We ran OFR2 on AlLaGeO5 in C2/c and found that its cell volume per atom is 11.9 A^3/atom.

When the (10-11) facet of intermetallic La2Y3 in R-3m (9.3 Å film) is calculated with vdW-DF2, the surface energy is 1.02 J m-2.